DFT results

formula  space group  case  theory  remark  result
hydroxylated wurtzite ZnO(10-10), with 3.0 terminal OH, 3.0 bridging OH and 3.0 H2O per nm²  -  etch step *Zn + *OH + HF(g) + HF(g) → *Zn-F + HF(g) + H2O(g) (HF turning OH into H2O, with a second HF as the proton's relay), 1.34 nm² cell  r2SCAN+rVV10  the saddle covers only a later part of the step  zero-point correction to the activation barrier (from the start of the path) -0.01 eV; ZPE correction to E_TS (referenced to the separated reactants) 0.18 eV
bare Ge(100) p(2×2) surface with tilted dimers  -  surface Ge atom (bonded to 3 Ge, and to Cl of the adsorbate; 0.5 Å below the adsorbate-free surface's top heavy atom) beside the adsorbed product of the step SiCl3* → SiCl2* + Cl* (earlier: Si2Cl6 dissociates at its bond to SiCl3; SiCl3 = trichlorosilyl), coverage 0.78 per nm²  r2SCAN on r2SCAN+rVV10 geometries  the product may have lower forms  ground-state q_Bader(Ge) 0.45 e; Bader charge of Ge with the core hole (hole charge included) 0.19 e
a-InGaZnO (In:Ga:Zn = 2:1:3)  -  In atom (bonded to 6 O at 2.05 to 2.22 Å), defect-free, quenched sample 7  LAK on r2SCAN geometries  such values missed their lab check, which had only other elements; a learned potential made the glass  ¹¹⁵In quadrupolar coupling constant C_Q -158 MHz
hydroxyl-terminated hexagonal La2O3(0001) with a surface OH density of 10.0 nm⁻²  -  O atom (in C4H13N2OTi; bonded to H and Ti; accepting an H bond from O) of the adsorbed product of the step O-Ti(NMe2)3* + H2O → O-Ti(NMe2)2(OH)* + HNMe2 (earlier: Ti(NMe2)4 binds at O-H and loses NMe2 as HNMe2), coverage 0.83 per nm²  r2SCAN ΔSCF on r2SCAN+rVV10 geometries  not checked against measurements; one of several forms of this termination; the surface is metastable, as it has a lower form; the product may have lower forms  initial-state contribution to the O 1s core-level shift relative to O bonded to 2 H in gas-phase H2O -1.71 eV
BN  F-43m  C on N's site next to Mg on B's site, charge 0, C3v symmetry, atom: the defect's C, with 3 B and 1 Mg as neighbours  HSE06 at r2SCAN's lattice  -  highest local vibrational mode (LVM) frequency with only this atom allowed to move 926 cm-1
α-W  -  V_W-mediated Ga_W diffusion, path: the lowest for long-range travel  RPBE  -  migration barrier E_m 2.00 eV
surface reaction CH3OH(ads) + O(ads) → CH3O(ads) + OH(ads) on Mo(110) bearing 10.7 preadsorbed O per nm²  -  1.12 nm² cell  rev-vdW-DF2  the layer has a lower arrangement that the search missed; the layer rearranges into a higher form than its reference, and a lower one may exist  TS O···H distance (bond cleavage) 1.29 Å; forming H-O bond distance at the TS 1.17 Å; abs(ν_imag) at the TS, rigid slab 964 cm-1; Q_ads^TS (Bader, net) -1.03 e; E_ZPE(TS) − E_ZPE(IS) -0.12 eV
an O vacancy near the interface of amorphous SiO2 on monolayer MoS2  -  4.1 Å into the amorphous SiO2 from interface 1, at a site bonded to 2 Si  HSE06+D3(BJ)  one site in one model  net magnetic moment (spin only) in charge state +2 0.00 μB; closest Si–Si distance across the vacancy at charge +2 4.64 Å
orthorhombic ZrSi2  Cmcm, no. 63  Na in solid solution, rich limits set by the pure elements or spontaneous vacancies, ignoring other compounds  optB86b-vdW on r2SCAN geometries  the same calculation in r2SCAN missed its lab check  activation energy for Si-vacancy-mediated diffusion at equilibrium under Zr-rich conditions, referenced to the most stable site 1.13 eV; activation energy for Si-vacancy-mediated diffusion at equilibrium under Si-rich conditions, referenced to the most stable site 2.72 eV
amorphous In-Zn-O with In:Zn = 5:1  -  O atom (bonded to 4 In; 3.77 Å from the defect) at interstitial H (charge -1; as H on metal; nearest metals In at 1.7 Å, In at 2.5 Å, In at 3.1 Å, In at 3.3 Å and In at 3.4 Å)  LAK on r2SCAN geometries  such values missed their lab check; a learned potential made the glass; usually not the lowest form at this charge; includes a lasting rearrangement of the glass  ¹⁷O QCC (C_Q) 1.65 MHz
adsorbed NH2 on Rh(111) bearing 1.3 preadsorbed 1,1,1,5,5,5-hexafluoroacetylacetonate (hfac) groups per nm²  -  1.57 nm² cell, hfac: hexafluoroacetylacetonate  rev-vdW-DF2  this method missed its lab check on clean surfaces; the clean surface's cell may differ in width  change in adsorbate binding energy from the clean surface (positive = weakened, negative = strengthened) -0.23 eV
wurtzite AlN  P63mc  Hf on Al's site next to Ti on Al's site, charge 0, spin 1, about C1 symmetry, nucleus: Al with 4 N at 1.86 to 1.91 Å, 3.2 Å from the atom with the most spin  DFT-HSE06  -  aluminum-27 nuclear quadrupole coupling eQV_zz/h 3.18 MHz; asymmetry parameter η 0.83; atomic spin population (Voronoi partitioning) 0.009 electrons; l = 0 projected spin population in the atom's PAW sphere 0.002 electrons; net p-electron spin within the atom's projector augmented-wave sphere 0.003 electrons; N_d↑ − N_d↓ in the atom's PAW sphere 0.001 electrons